When W2TiVO8 in Immm (-2.4% biaxial strain in the (001) plane) is calculated with DFT (PBE) (remark: not the ground state; doubtful), the energy relative to the unstrained cell is 25.43 meV/atom. We ran MACE-MPA-0 (machine-learned potential) on orthorhombic TiNb₂HfO₈ in Cmm2, no. 35 (+4.5% biaxial strain in the (010) plane) and found that its energy relative to the unstrained cell is 54.98 meV/atom and its mean in-plane stress, positive in tension is 14.27 GPa. When trigonal NiCoTiSi₆ in P3m1, no. 156 (+2% uniaxial strain along [1-100]) is calculated with DFT (PBEsol), the energy relative to the unstrained cell is 2.295 meV/atom and the uniaxial stress, positive in tension is 2.978 GPa. When orthorhombic SnTi₂Ba₃O₉ in Cmmm, no. 65 (+1.2% uniaxial strain along [100]) is calculated with rigid-ion Morse (force field), the energy relative to the unstrained cell is 1.404 meV/atom and the uniaxial stress, positive in tension is 2.806 GPa. When orthorhombic AlGaPSb in Pmm2, no. 25 (+2% biaxial strain in the (010) plane) is calculated with r2SCAN meta-GGA, the energy relative to the unstrained cell is 8.732 meV/atom and the mean in-plane stress, positive in tension is 2.784 GPa. When trigonal In₈Te₃Se₃S₂ in P3m1, no. 156 (+1.2% shear strain between [11-20] and [0001]) is calculated with PET-MAD-S 1.6+D3(BJ) (machine-learned potential), the energy relative to the unstrained cell is 0.105 meV/atom and the shear stress is 0.101 GPa. When tetragonal SnPbSeTe in P4/mmm, no. 123 (+3% uniaxial strain along [100], other dimensions held) is calculated with r2SCAN meta-GGA, the energy relative to the unstrained cell is 6.940 meV/atom and the uniaxial stress, positive in tension is 2.366 GPa. We ran MACE-MPA-0 (machine-learned potential) on orthorhombic CoMnSi in Pnma, no. 62 (+1.5% shear strain between [010] and [100]) and found that its energy relative to the unstrained cell is 1.129 meV/atom and its shear stress is 2.017 GPa. When In3GaAs4 in Pmm2 (-1% biaxial strain in the (001) plane) is calculated with SevenNet-0 (machine-learned potential), the energy relative to the unstrained cell is 1.160 meV/atom and the mean in-plane stress, positive in tension is -0.667 GPa. When orthorhombic TiHfO₄ in Pmmm, no. 47 (+6.75% shear strain between [100] and [001]) is calculated with PET-OMat-S (machine-learned potential), the energy relative to the unstrained cell is 16.72 meV/atom and the shear stress is 6.740 GPa. We ran PET-OMAD-S (machine-learned potential) on monoclinic Si₅GeN₈ in Cc, no. 9 (+6.75% shear strain between [001] and [010]) and found that its energy relative to the unstrained cell is 17.53 meV/atom and its shear stress is 7.722 GPa. We ran MACE-MPA-0 (machine-learned potential) on MgCdZn2O4 in Amm2 (+2% uniaxial strain along [100], other dimensions held) and found that its energy relative to the unstrained cell is 2.829 meV/atom and its uniaxial stress, positive in tension is 3.195 GPa. We ran GFN1-xTB (tight binding) on monoclinic Al₆PAs₅ in Pm, no. 6 (-3% biaxial strain in the (001) plane) and found that its energy relative to the unstrained cell is 17.59 meV/atom and its mean in-plane stress, positive in tension is -4.537 GPa. We ran EAM (force field) on TaMo in Cmmm (+1.5% biaxial strain in the (100) plane) and found that its energy relative to the unstrained cell is 7.594 meV/atom and its mean in-plane stress, positive in tension is 4.841 GPa. We ran Stillinger-Weber (force field) on a sheet of MoSSe (+2% biaxial strain in its plane) and found that its energy relative to the unstrained cell is 9.055 meV/atom and its mean in-plane stress, positive in tension is 2.305 N/m. We ran DFT (PBE) on tetragonal HfO₂ in P4₂/nmc, no. 137 (-1% biaxial strain in the (001) plane) and found that its energy relative to the unstrained cell is 4.338 meV/atom and its mean in-plane stress, positive in tension is -5.901 GPa. When monoclinic Ni₄Pt₄GeSi₇ in Pm, no. 6 (-2.4% biaxial strain in the (001) plane) is calculated with SevenNet-0 (machine-learned potential), the energy relative to the unstrained cell is 9.908 meV/atom and the mean in-plane stress, positive in tension is -4.829 GPa. We ran PBE+D3(BJ) on trigonal GaIn₃Se₄ in P3m1, no. 156 (+2% uniaxial strain along [11-20]) and found that its energy relative to the unstrained cell is 1.821 meV/atom and its uniaxial stress, positive in tension is 1.136 GPa. We ran r2SCAN meta-GGA on wurtzite AlSb in P63mc (+2.4% biaxial strain in the (0001) plane, other dimensions held) and found that its energy relative to the unstrained cell is 14.02 meV/atom and its mean in-plane stress, positive in tension is 3.012 GPa. When orthorhombic InAlAsBi in Pmm2, no. 25 (-2% biaxial strain in the (100) plane) is calculated with RPBE, the energy relative to the unstrained cell is 7.339 meV/atom and the mean in-plane stress, positive in tension is -1.788 GPa. We ran PET-OMAD-S (machine-learned potential) on cubic Al₃InAs₄ in P4̄3m, no. 215 (+2.25% uniaxial strain along [001], other dimensions held) and found that its energy relative to the unstrained cell is 3.430 meV/atom and its uniaxial stress, positive in tension is 2.022 GPa. When orthorhombic Zn₂CdO₃ in Imm2, no. 44 (+1.5% biaxial strain in the (100) plane, other dimensions held) is calculated with DFT (PBE) (remark: doubtful), the energy relative to the unstrained cell is 4.627 meV/atom. When beta-MnO₂ in P4₂/mnm, no. 136 (+1.2% biaxial strain in the (001) plane) is calculated with MACE-MPA-0 (machine-learned potential), the energy relative to the unstrained cell is 2.194 meV/atom and the mean in-plane stress, positive in tension is 2.909 GPa. When tetragonal Hf₄PbSrBa₂O₁₂ in I4/mmm, no. 139 (-0.8% uniaxial strain along [100]) is calculated with DFT (PBE), the energy relative to the unstrained cell is 0.707 meV/atom and the uniaxial stress, positive in tension is -1.855 GPa.